First-principles data

| Formula | Space group | Method | ΔE_mix vs. P3221 SiO2 and P3221 SnO2 [meV/atom] |
|---|---|---|---|
| SnSi2O6 | C2, #5 | MACE-MPA-0 (machine-learned potential) | 5.024 |